First-principles data

crystal	case	theory	remark	result
bare Ru(0001) slab	reaction SiC4H10* + SiC4H9* + H* → Si2C4H11* + C4H9* at a full inhibitor layer of butylsilane (bound by SiH3(nBu) → SiC4H10* + H2; 6.3 per nm²), 1.57 nm² cell	transition-state theory on rev-vdW-DF2//r2SCAN+rVV10	r2SCAN+rVV10 missed its lab check on layers' densities and losses; the products may lie far above their lowest places; with estimated vibrations	log10 kr (reverse reaction, kr in s⁻¹) at 250 °C 8.8
a-HfO2 with a surface OH coverage of 6.7 per nm²	reaction C2H5S2* → C2H4S + S* + H* at a full inhibitor layer of 1,2-ethanedithiol (bound by ethanedithiol + OH* → C2H5S2* + H2O; 3.3 per nm²), 1.19 nm² cell	r2SCAN+rVV10	one patch of a glass that a learned potential made	dTS(H–O) of the bond formed in the reaction 1.09 angstrom; dTS(S–C) of the bond cleaved in the reaction 2.26 angstrom; dTS(C–H) of the bond cleaved in the reaction 1.62 angstrom; lower bound on ν_imag of the transition state 541 cm⁻¹
amorphous MoO3 with 4.1 × 10¹⁴ OH/cm² (model of Mo native oxide)	reaction O-H* + Hf(NMe2)4 → O-Hf(NMe2)3* + HNMe2 (Hf(NMe2)4 = tetrakis(dimethylamido)hafnium) at a full inhibitor layer of acetic acid (bound by AcOH + OH* → C2H3O2* + H2O; 4.1 per nm²), less one molecule per cell,, 1.46 nm² cell, gas at 10 Pa	transition-state theory on r2SCAN+rVV10	not checked against measurements; a structure isn't fully relaxed; from a constrained structure, not a true saddle; its electronic state is in doubt; one patch of a glass that a learned potential made; the reference layer relaxed to a lower form; the true top may be higher; with estimated vibrations	log10 of the frequency factor for reaction of the adsorbed molecule in s⁻¹ at 250 °C 13.1
AlN(0001), with NH2 on three in four of the top Al atoms and NH3 on the rest, carrying the product of N-H* + MoOF4 → N-MoOF3* + HF	reaction MoOF3* + H2 → MoHF3(OH)*, 1.00 nm² cell	r2SCAN+rVV10	the polar slab has an unscreened field; the precursor's own reaction is doubtful; the reference surface relaxed to a lower form	transition-state Bader charge of the reacting Mo atom 2.72 e; transition-state Bader charge of the reacting O atom -1.08 e
disordered RuO2 adlayer on Ru(0001) with surface OH coverage of 3.8 per nm² (model of native RuOx on Ru)	reaction O-H* + Zr(NMe2)4 → O-Zr(NMe2)3* + HNMe2 (Zr(NMe2)4 = tetrakis(dimethylamido)zirconium), 1.57 nm² cell	RPBE//r2SCAN+rVV10	r2SCAN+rVV10 missed its lab check on barriers; includes a change of the surface's moments; includes a rearrangement of the surface; its electronic state is in doubt; one patch of a glass that a learned potential made	activation barrier relative to the adsorbed state 0.40 eV
a-SiO2 with a surface OH coverage of 4.1 per nm²	reaction O-H* + MoO2Cl2 → O-MoO2Cl* + HCl at a full inhibitor layer of (dimethylamino)dimethyl(octyl)silane (bound by SiMe2(nOct)(NMe2) + H* → SiC10H23* + C2H7N; 2.8 per nm²), 1.45 nm² cell, gas at 10 Pa	transition-state theory on ωB97M-V//r2SCAN+rVV10	not checked against measurements; an unconfirmed saddle; one patch of a glass that a learned potential made; the separated products may be too high; the slab has a lower form; with estimated vibrations	log10 of the site-normalized net reaction rate in s⁻¹ at 250 °C, with competing channels neglected -14.2; log10 of the site-normalized net reaction rate in s⁻¹ at 400 °C, with competing channels neglected -11.1; log10 of the site-normalized net reaction rate in s⁻¹ at 550 °C, with competing channels neglected -9.1
bare Mo(110) slab	reaction C4H10N* + H2 → BuNH2 + H* at a full inhibitor layer of butylamine (bound by BuNH2 → C4H10N* + ½ H2; 5.9 per nm²), 1.54 nm² cell, gas at 10 Pa	transition-state theory on optB88-vdW//r2SCAN+rVV10	r2SCAN+rVV10 missed its lab check on layers' densities and losses; a barrierless path may exist; a higher saddle may lie on the way	log10 kr (reverse reaction, kr in s⁻¹) at 250 °C 8.3; log10 of the reactive sticking probability at 250 °C -8.4
pristine TiN(100)	reaction [C4H9S]* + AlHMe2 → Me* + [C4H9S]AlHMe (AlHMe2 = hydridodimethylaluminium) at a full inhibitor layer of butanethiol (bound by BuSH → C4H9S* + ½ H2; 5.6 per nm²), 1.78 nm² cell	r2SCAN+rVV10	other bonds change too; the reference layer relaxed to a lower form	transition-state Bader charge of the reacting Ti atom 1.89 e; transition-state Bader charge of the reacting S atom -0.68 e; transition-state Bader charge of the reacting Al atom 2.35 e; transition-state Bader charge of the reacting C atom -0.73 e
Si(100)-(2×1), with one OH and one H on each dimer, and every OH on the same side of the row	MoCl5 adsorbed on a full inhibitor layer of (dimethylamino)trimethylsilane (bound by SiMe3(NMe2) + H* → SiC3H9* + C2H7N; 3.4 per nm²), 1.18 nm² cell	r2SCAN+rVV10	not checked against measurements	energy change on adsorption of the intact molecule (negative if bound) -0.66 eV
amorphous Al2O3 with 7.2 OH per nm²	reaction O-H* + WOCl4 → O-WOCl3* + HCl at a full inhibitor layer of (dimethylamino)trimethylsilane (bound by SiMe3(NMe2) + H* → SiC3H9* + C2H7N; 2.7 per nm²), less one molecule per cell,, 1.11 nm² cell	optB88-vdW//r2SCAN+rVV10	not checked against measurements; one patch of a glass that a learned potential made; the slab has a lower form	apparent activation energy relative to the separated reactants -0.90 eV; activation barrier relative to the adsorbed state 0.55 eV; shift of the transition-state energy by the inhibitor, inhibited less uninhibited surface, each at its best site 0.40 eV; final-state energy with products adsorbed, relative to reactants at infinite separation -1.61 eV; reaction energy between isolated reactants and isolated products -1.34 eV
bare W(110)	reaction C11H26NSi* + H2O → C11H27NOSi + H* at a full inhibitor layer of (dimethylamino)dimethyl(octyl)silane (bound by SiMe2(nOct)(NMe2) → SiC11H26N* + CH3*; 1.3 per nm²), 1.48 nm² cell, gas at 10 Pa	transition-state theory on r2SCAN+rVV10	this method missed its lab check on layers' densities and losses; crowded by its periodic images; the adsorbed and transition states count from slightly different forms of the surface; the reference surface relaxed to a lower form	Arrhenius parameter Ea for the rate constant from the adsorbed state at 250 °C 1.24 eV; log10 of the frequency factor for reaction of the adsorbed molecule in s⁻¹ at 250 °C 12.4; log10 of the forward rate constant from the adsorbed state (s⁻¹) at 250 °C 0.5
bare Cu(111) slab	reaction Co(CO)3(NO) → Co(CO)2(NO)* + CO* at a full inhibitor layer of butanethiol (bound by BuSH → C4H9S* + ½ H2; 6.1 per nm²), 1.48 nm² cell, gas at 10 Pa	transition-state theory on r2SCAN+rVV10	not checked against measurements; from a constrained structure, not a true saddle; the final products' energy is unknown; the inhibitors move aside, over an unknown barrier; with estimated vibrations	log10 of the site-normalized net reaction rate in s⁻¹ at 150 °C, with competing channels neglected -39.4; log10 of the site-normalized net reaction rate in s⁻¹ at 250 °C, with competing channels neglected -31.9; log10 of the site-normalized net reaction rate in s⁻¹ at 350 °C, with competing channels neglected -26.8
amorphous Ta2O5 (4.7 OH per nm²) that has undergone O-H* + MoOCl4 → O-MoOCl3* + HCl	reaction MoOCl3* + H2 → MoHOCl2* + HCl, 1.27 nm² cell	rev-vdW-DF2//r2SCAN+rVV10	not checked against measurements; one patch of a glass that a learned potential made; the precursor's own reaction is doubtful; the slab has a lower form	final-state energy with products adsorbed, relative to reactants at infinite separation 0.58 eV; reaction energy between isolated reactants and isolated products 0.97 eV; energy required to desorb the gaseous product 0.40 eV
bare Rh(111) slab	reaction Hf(NMe2)4 → Hf(NMe2)3* + NMe2* (Hf(NMe2)4 = tetrakis(dimethylamido)hafnium) at a full inhibitor layer of aniline (bound by aniline → C6H6N* + ½ H2; 3.0 per nm²), 0.99 nm² cell, gas at 10 Pa	transition-state theory on r2SCAN+rVV10	not checked against measurements; an unconfirmed saddle; r2SCAN+rVV10's magnetism here may be an artefact; the inhibitors move aside, over an unknown barrier; the product can fall back, so it assumes a further step that takes 1 s; with estimated vibrations	log10 of the site-normalized net reaction rate in s⁻¹ at 150 °C, with competing channels neglected -14.0; log10 of the site-normalized net reaction rate in s⁻¹ at 250 °C, with competing channels neglected -15.2; log10 of the site-normalized net reaction rate in s⁻¹ at 350 °C, with competing channels neglected -16.0
bare Co(0001)	reaction [C4H7O]* + Hf(NMe2)4 → NMe2* + [C4H7O]Hf(NMe2)3* (Hf(NMe2)4 = tetrakis(dimethylamido)hafnium) at a full inhibitor layer of butanal (bound by butanal → C4H7O* + ½ H2; 6.1 per nm²), 1.47 nm² cell, gas at 10 Pa	transition-state theory on optB88-vdW//r2SCAN+rVV10	not checked against measurements; from a constrained structure, not a true saddle; with estimated vibrations	log10 of the forward rate constant from the adsorbed state (s⁻¹) at 250 °C -58.5
wurtzite CoO(0001) with 5.7 bridging OH per nm² (a model of cobalt's native oxide)	reaction MoCl5 → MoCl4* + Cl* at a full inhibitor layer of 3-hexyne (bound by hexyne + H* → C6H11*; 2.8 per nm²), 1.40 nm² cell	rev-vdW-DF2//r2SCAN+rVV10	not checked against measurements; its electronic state is in doubt; this method nearly closes the oxide's gap	final-state energy with products adsorbed, relative to reactants at infinite separation -0.56 eV
amorphous WO3 with an OH density of 4.1 nm⁻², as a model of native W oxide	reaction O-H* + MoCl5 → O-MoCl4* + HCl at a full inhibitor layer of acetic acid (bound by AcOH + OH* → C2H3O2* + H2O; 3.4 per nm²), 1.46 nm² cell, gas at 10 Pa	transition-state theory on HSE06-D3(BJ)//r2SCAN+rVV10	not checked against measurements; an unconfirmed saddle; its electronic state is in doubt; may be too low, as electrons probably enter the slab's coarsely sampled conduction band; one patch of a glass that a learned potential made; with estimated vibrations	Arrhenius parameter Ea for the rate constant from the adsorbed state at 400 °C 2.12 eV; log10 of the forward rate constant from the adsorbed state (s⁻¹) at 400 °C -1.7; log10 of the reactive sticking probability at 400 °C -11.0
a-Si3N4 surface bearing 4.3 NH2 groups and 4.3 NH groups per nm²	reaction [C7H5O2]* + MoO2Cl2 → Cl* + [C7H5O2]MoO2Cl at a full inhibitor layer of benzoic acid (bound by PhCOOH + NH2* → C7H5O2* + NH3; 4.3 per nm²), less one molecule per cell,, 1.16 nm² cell	r2SCAN+rVV10	not checked against measurements; an unconfirmed saddle; its edge-sharing tetrahedra may be unusually reactive; one patch of a glass that a learned potential made; the slab has a lower form	apparent activation energy relative to the separated reactants 1.34 eV; activation barrier relative to the adsorbed state 1.97 eV
wurtzite-phase ZnO(0001) hydroxylated to a coverage of 5.6 bridge-bonded OH per nm²	reaction MoO2Cl2 → MoO2Cl* + Cl* at a full inhibitor layer of (dimethylamino)trimethylsilane (bound by SiMe3(NMe2) + H* → SiC3H9* + C2H7N; 2.8 per nm²), less one molecule per cell,, 1.44 nm² cell, gas at 10 Pa	transition-state theory on r2SCAN+rVV10	not checked against measurements; the polar slab has an unscreened field; the product can fall back, so it assumes a further step that takes 1 s; with estimated vibrations	log10 of the site-normalized net reaction rate in s⁻¹ at 250 °C, with competing channels neglected 2.8; log10 of the site-normalized net reaction rate in s⁻¹ at 400 °C, with competing channels neglected 2.3; log10 of the site-normalized net reaction rate in s⁻¹ at 550 °C, with competing channels neglected 1.6